Computed values

crystal, space group, theory, remark, excess enthalpy over a mechanical mixture of R-3 CaTiO3 and R-3 SrTiO3 [meV per atom]
rhombohedral ordered Sr0.5Ca0.5TiO3, #146, WC, doubtful: it includes the strain energy of another functional's geometry, -0.104